Calculated properties

Compound; Symmetry; Method; Average energy of a set of vacancies [eV]
Ti3Ni12Al; Im-3m; r2SCAN; 1.96
CrB-type YSi; Cmcm; r2SCAN; 2.14